Computed values

| crystal | space group | system | functional | remark | result |
|---|---|---|---|---|---|
| bcc Fe | Im-3m | (110) surface, 12.0 Å film | PBE | - | mean nearest-neighbour distance 2.441 Å; film thickness t from the outermost nuclear positions 9.980 Å; shortest interatomic distance d_min 2.436 Å |
| B2 ScAg | Pm-3m | (110) surface, 7.2 Å film | PBEsol | - | mean nearest-neighbour distance 2.856 Å; film thickness t from the outermost nuclear positions 4.762 Å; shortest interatomic distance d_min 2.792 Å |
| Cd2Zn2Se3Te | Cm, monoclinic | (010) slab, slab thickness = 8.4 Å | PBEsol | - | mean nearest-neighbour distance 2.484 Å; film thickness t from the outermost nuclear positions 7.544 Å; shortest interatomic distance d_min 2.380 Å |
| CoNiGeSi | P21/m, monoclinic | (001) slab, slab thickness = 17.5 Å | PBEsol | - | mean nearest-neighbour distance 2.280 Å; film thickness t from the outermost nuclear positions 16.28 Å; shortest interatomic distance d_min 2.260 Å |
| β-Sn-type indium antimonide | - | (100) slab, slab thickness = 14.5 Å | PBEsol | - | mean nearest-neighbour distance 2.984 Å; film thickness t from the outermost nuclear positions 11.99 Å; shortest interatomic distance d_min 2.958 Å |
| VNbO4 | I-4m2, tetragonal | (100) slab, slab thickness = 3.9 Å | PBE | - | mean nearest-neighbour distance 1.896 Å; film thickness t from the outermost nuclear positions 2.634 Å; shortest interatomic distance d_min 1.808 Å |
| ordered W0.5Mo0.5Si2 | C2/m, monoclinic | (100) slab, slab thickness = 7.8 Å | PBEsol | - | mean nearest-neighbour distance 2.529 Å; film thickness t from the outermost nuclear positions 6.296 Å; shortest interatomic distance d_min 2.517 Å |
| ordered Ta0.5Nb0.5C | P4/mmm, tetragonal | (110) slab, slab thickness = 8.9 Å | PBEsol | - | mean nearest-neighbour distance 2.127 Å; film thickness t from the outermost nuclear positions 6.756 Å; shortest interatomic distance d_min 2.039 Å |
| ordered Mg0.8Zn0.2O | I4/m, tetragonal | (110) slab, slab thickness = 14.2 Å | PBEsol | - | mean nearest-neighbour distance 2.042 Å; film thickness t from the outermost nuclear positions 13.35 Å; shortest interatomic distance d_min 1.941 Å |
| CdGeAs2 (cadmium germanium arsenide) | - | thin (110)-oriented layer, thickness t ≈ 8 Å (ordered-cell indices), N substitution at the outermost As sites | PBEsol | - | mean nearest-neighbour distance 2.211 Å; out-of-plane distance between the outermost atoms 6.346 Å; substituent–host NN distance in the slab 1.761 Å |
| hcp gold | - | (10-10) slab, slab thickness = 15.1 Å | PBE | - | mean nearest-neighbour distance 2.849 Å; film thickness t from the outermost nuclear positions 12.62 Å; shortest interatomic distance d_min 2.849 Å |
| cerussite (lead carbonate) | Pnma, orthorhombic | (001) slab, slab thickness = 12.8 Å | PBE | - | mean nearest-neighbour distance 1.550 Å; film thickness t from the outermost nuclear positions 11.61 Å; shortest interatomic distance d_min 1.271 Å |
| AuCuSn2 | P-3m1, trigonal | (10-10) slab, slab thickness = 14.7 Å | PBEsol | - | mean nearest-neighbour distance 2.638 Å; film thickness t from the outermost nuclear positions 13.03 Å; shortest interatomic distance d_min 2.592 Å |
| C49 titanium disilicide | Cmcm, orthorhombic | (100) slab, slab thickness = 7.0 Å | PBEsol | - | mean nearest-neighbour distance 2.466 Å; film thickness t from the outermost nuclear positions 5.382 Å; shortest interatomic distance d_min 2.417 Å |
| Cd2HgF6 | Immm, orthorhombic | (100) slab, slab thickness = 7.7 Å | PBEsol | - | mean nearest-neighbour distance 2.295 Å; film thickness t from the outermost nuclear positions 5.899 Å; shortest interatomic distance d_min 2.242 Å |
| Cd2SnO4 | - | (010) film, about 10 Å thick, with Ge for the outermost Cd | PBEsol | - | mean nearest-neighbour distance 2.066 Å; out-of-plane distance between the outermost atoms 8.681 Å |
| Li2Sr2CTe | Pmn21, orthorhombic | (100) slab, slab thickness = 4.1 Å | PBEsol | - | mean nearest-neighbour distance 2.411 Å; film thickness t from the outermost nuclear positions 3.141 Å; shortest interatomic distance d_min 2.123 Å |
| TiIrO4 | Cmmm, orthorhombic | (100) slab, slab thickness = 6.4 Å | PBEsol | - | mean nearest-neighbour distance 1.895 Å; film thickness t from the outermost nuclear positions 5.685 Å; shortest interatomic distance d_min 1.840 Å |
| ordered W0.5Mo0.5 | Cmmm, orthorhombic | (010) slab, slab thickness = 4.4 Å | PBEsol | - | mean nearest-neighbour distance 2.572 Å; film thickness t from the outermost nuclear positions 2.150 Å; shortest interatomic distance d_min 2.488 Å |
| Pb2ZrTiO6 (PZT 50/50) | I4mm, tetragonal | - | PBE | - | mean nearest-neighbour distance 2.053 Å; unit cell dimension a 5.701 Å |
| Cd2SeS | Pmn21 | (100) surface, 6.4 Å film | r²SCAN | - | mean nearest-neighbour distance 2.524 Å; film thickness t from the outermost nuclear positions 4.688 Å; shortest interatomic distance d_min 2.471 Å |
| CdO | F-43m | (110) surface, 5.4 Å film | r²SCAN | - | mean nearest-neighbour distance 2.122 Å; film thickness t from the outermost nuclear positions 3.601 Å; shortest interatomic distance d_min 2.087 Å |
| Ge2Sb4Se3Te5 | Cm | sheet, 1 layer | r2SCAN+rVV10 | - | mean nearest-neighbour distance 2.884 Å; out-of-plane distance between the outermost atoms 11.00 Å; unit cell dimension a 4.128 Å; lattice parameter b 7.136 Å |
| FePtGeSi | P21 | (100) surface, 9.4 Å film | PBE | doubtful | mean nearest-neighbour distance 2.344 Å; film thickness t from the outermost nuclear positions 8.069 Å; shortest interatomic distance d_min 2.285 Å |
| ordered W0.5Mo0.5S2 | Cm, monoclinic | 2D form, number of layers: 2 | PBE+D3(BJ) | - | mean nearest-neighbour distance 2.403 Å; out-of-plane distance between the outermost atoms 9.188 Å; mean interlayer spacing ⟨d⟩ 6.045 Å |
| Zr2NbN3 | P-3m1, trigonal | (10-10) slab, slab thickness = 11.0 Å | PBEsol | - | mean nearest-neighbour distance 2.137 Å; film thickness t from the outermost nuclear positions 9.765 Å; shortest interatomic distance d_min 1.957 Å |
| RhCo | P-6m2, hexagonal | (11-20) slab, slab thickness = 5.3 Å | PBE | - | mean nearest-neighbour distance 2.468 Å; film thickness t from the outermost nuclear positions 4.030 Å; shortest interatomic distance d_min 2.413 Å |
| face-centered cubic palladium | - | (110) slab, slab thickness = 11.0 Å | PBEsol | - | mean nearest-neighbour distance 2.679 Å; film thickness t from the outermost nuclear positions 9.400 Å; shortest interatomic distance d_min 2.658 Å |
| HfSnO4 | I41md, tetragonal | (110) slab, slab thickness = 7.2 Å | r²SCAN | - | mean nearest-neighbour distance 1.998 Å; film thickness t from the outermost nuclear positions 6.791 Å; shortest interatomic distance d_min 1.960 Å |
| ZnSnN2 (zinc tin nitride) | P-6m2, hexagonal | (11-20) slab, slab thickness = 7.4 Å | PBE | - | mean nearest-neighbour distance 2.066 Å; film thickness t from the outermost nuclear positions 5.686 Å; shortest interatomic distance d_min 2.021 Å |
| Nb3Te4 | P63/m, hexagonal | (0001) slab, slab thickness = 3.6 Å | PBE | - | mean nearest-neighbour distance 2.752 Å; film thickness t from the outermost nuclear positions 5.133 Å; shortest interatomic distance d_min 2.748 Å |
| B1 ytterbium telluride | - | (001) slab, slab thickness = 12.5 Å | r²SCAN | - | mean nearest-neighbour distance 3.097 Å; film thickness t from the outermost nuclear positions 9.645 Å; shortest interatomic distance d_min 3.051 Å |